Simulation summary

GGA-PBEsol predicts that neutral interstitial F (F_i) in cubic F6 Na1 Rb2 Ru1 (Fm-3m, no. 225) (30-atom simulation cell) has a largest displacement of a host atom of 1.085 Å.
r2SCAN+rVV10 gives cubic Ag1 Ga1 In1 La1 (110) (F-43m, no. 216) (thickness t = 12.6 Å) a work function φ of 3.91 eV.
r²SCAN gives tetragonal Hf1 Rb4 Te4 (110) (I-42m, no. 121) (thickness t = 10.5 Å) an electron affinity χ of 1.63 eV.
r²SCAN predicts that a neutral O vacancy defect (Vac_O) in rhombohedral B2 Ge1 Mn1 O6 (R-3, no. 148) (40-atom simulation cell, with respect to the elemental phases) has an E_f of 5.76 eV.
PET-OMAD-S (machine-learned potential) gives TiVC (R3m) a volume of 11.7 Å^3/atom.
mBEEF predicts that orthorhombic Rh5 W1 (010) (Amm2, no. 38) (thickness t = 8.2 Å) (remark: doubtful: it includes the strain energy of another functional's geometry) has a surface energy per unit area of 2.66 J/m².
r²SCAN gives the (010) surface of Ti2Nb3N5 (C2/m) (8.6 Å film) a density of electronic states g(E) within roughly 0.2 eV on either side of the Fermi level of 0.386 states/eV per atom.
GGA-PBEsol predicts that tetragonal Ba1 Ge1 Li2 O4 (I-42m, no. 121) has a B0 of 83 GPa.